formula; symmetry; system; functional; remark; result
NdZnAsO; P4/nmm; -; DFT-r2SCAN; -; volume 18.4 Å³/atom
MgGa2GeN4; I-42m; interstitial C; DFT-r2SCAN; -; "volume that one added C atom takes up 14.3 Å³; change of the cell's net moment with one C atom added 0.00 μB"
LiMgPdSb; F-43m; -; r2SCAN+rVV10; -; bulk modulus 82 GPa
NaSmGeO4; Pnma; -; DFT-r2SCAN; -; "shear modulus 42 GPa; Young's modulus 109 GPa"
LiTiO2; I41/amd; (001) surface; DFT-r2SCAN; -; adsorption energy of H by r2SCAN -0.17 eV
Sc2O3 (scandium(III) oxide); R-3; ion: Cu, by: interstitial, directions: 1; a search for hops corrected in HSE06 (with a learned potential, which alone relaxed some or all structures); -; migration barrier for interstitial Cu along the easiest path, by HSE06 1.218 eV
HfZrO4 (HZO); P21; -; r2SCAN+rVV10; -; bulk modulus 220 GPa
Nb2B; I4/mcm; -; DFT-r2SCAN; -; bulk modulus 229 GPa
Nd2TcN3; Immm; -; DFT-r2SCAN; 4f moments left out; net moment 0.00 μB/atom
Mn2Al; I4/mmm; -; DFT-r2SCAN; -; "largest atomic moment 3.12 μB; magnetisation 0.00 T; size of the spin polarisation at Fermi level 0.00 %; lead of parallel spins over the best other order -41 meV per magnetic atom"
LaMg6Zn2; P4/mmm; (113) slab; DFT-r2SCAN; perhaps lowered by a distortion; surface energy 0.89 J/m2
Cd4ZnS5; R3m; (11-20) slab; DFT-r2SCAN; -; ionization energy 6.23 eV
Ta11WSi24; C2; -; DFT-PBEsol; -; net moment 0.00 μB/atom
HfTa2C3; Immm; -; r2SCAN+rVV10; -; energy of formation -0.88 eV/atom
Hf3Ni4Ge4; Immm; (121) slab; RPBE; -; adsorption energy of CO by RPBE -1.52 eV
CsV5Se8; C2/m; -; r2SCAN+rVV10; -; volume 21.8 Å³/atom
NbSi; Pnma; -; r2SCAN+rVV10; -; bulk modulus 201 GPa
ZrTiIr; Pnma; -; DFT-r2SCAN; -; "density 9.98 g/cm³; energy above competing phases 24 meV/atom; cohesive energy 6.65 eV/atom; states at Fermi level 0.75 per eV per atom"
LiIn3As2S2; P-4m2; -; DFT-r2SCAN; -; net moment 0.00 μB/atom
Ti4WIr3; Im-3m; (111) surface; DFT-r2SCAN; -; surface energy 2.75 J/m2
neodymium orthoferrite perovskite; -; carriers: holes; HSE06 with spin-orbit coupling where it matters, averaged at 300 K, over all directions; without spin-orbit coupling; mean hole mass in HSE06 1.42 mₑ
Ba7CdAl16O32; P1; -; r2SCAN0; -; energy of formation -3.29 eV/atom
K2HgSnSe4; I-42m; -; r2SCAN+rVV10; -; bulk modulus 26 GPa
SrTa2O6; Pnma; (201) surface; band alignment in G0W0 (on r2SCAN's bands); -; "ionisation energy by G0W0 7.57 eV; electron affinity by G0W0 at the most stable face 2.22 eV"